Calculations on V2WNb2C5 (space group R-3m) (-2% biaxial strain in the (0001) plane) with PET-OMAD-S (machine-learned potential) yield an energy relative to the unstrained cell of 12.36 meV/atom and a mean in-plane stress, positive in tension of -10.37 GPa. Calculations on HgZnIn4O8 (mercury zinc indium oxide) (space group F-43m) with DFT (PBE) yield a density of 7.171 g/cm³, a mean distance to the nearest neighbour of 2.165 Å, a lattice constant a of 9.245 Å and a mean distance from the Hg site to its 4 nearest neighbours of 2.244 Å. With DFT (PBE), we obtain for β-NiZn (space group Pm-3m) (-2.4% uniaxial strain along [001]) (remark: doubtful) a mean transverse strain of 1.238 %. Calculations on RbYS2 (rubidium yttrium sulfide) (space group R-3m) (-1% equibiaxial strain in (11-20)) with DFT (PBE) (remark: without LO-TO splitting) yield a highest zone-center phonon frequency of 266 cm⁻¹.